With r²SCAN+rVV10, we obtain for the etch step *WO2F + *F → WO2F2(g) (the W is an adatom, and takes F from the terrace) on W(110) with 0.9 F/nm² on the terrace (1.13 nm² supercell) (remark: the saddle may be that of another motion) a Bader charge of the reacting W at the TS of 1.79 e and a Bader charge of the reacting F at the TS of -0.70 e.